DFT results

DFT (r2SCAN) gives tetragonal Li2SbNbO6 in P4/m a calculated smallest direct gap of 3.128 eV.

hybrid DFT (HSE06) gives cubic InF3 (indium trifluoride) in Pm-3m a calculated smallest direct gap of 6.567 eV. In the lab, InF3 (R-3c) shows a band gap of 8.2 eV.

HSE06@PBE predicts that trigonal Ge3Si in P3m1 has a calculated smallest direct gap of 0.826 eV.

HSE06@PBE gives rhombohedral Cs4ZrSnI12 in R-3m a calculated smallest direct gap of 1.365 eV.

HSEsol gives orthorhombic TiSi2O6 in C222 (same cell size and shape as GeSi2O6) a calculated smallest direct gap of 6.377 eV.

HSEsol gives orthorhombic ZrGe2O6 in C222 (same cell size and shape as TiGe2O6) a calculated smallest direct gap of 5.969 eV.

DFT (LDA) predicts that SnSi7C8 in R3m has a calculated smallest direct gap of 1.856 eV.

PBE0@PBE predicts that monoclinic In4Ga2P3As3 in Cm (uniaxial [001] strain of -1%) has a calculated smallest direct gap of 1.453 eV.

DFT (LDA) gives trigonal MgPb3Zn2Te6 in P3m1 a calculated smallest direct gap of 0.859 eV.

DFT-PBEsol predicts that Y2TaNbO8 in C2 has a calculated smallest direct gap of 3.844 eV.

PBE0@PBE gives a 2D form of SnI2 (stannous iodide) a calculated smallest direct gap of 3.771 eV.

hybrid DFT (HSE06) gives trigonal HgZn3S3Se in P3m1 (uniaxial [1-100] strain of +3%) a calculated smallest direct gap of 1.908 eV.